Simulation summary

Sc3S2 (space group R-3m), -4.5% biaxial strain in the (10-10) plane
functional: DFT (LDA)
DOS within ~0.2 eV of E_F: 0.909 states/eV per atom

ScSb3Se4Te2, sheet, +1% uniaxial strain in its plane, at right angles to a shortest lattice vector
functional: LAK
remark: doubtful
electron affinity: 4.58 eV

FePdNi (space group I4mm)
functional: EAM (force field)
Θ_D (elastic): 294.9 K

PdGe₂ (space group Cmce), +4.5% [001] uniaxial strain
functional: DFT-HSE06
atomic volume: 17.6 Å³ per atom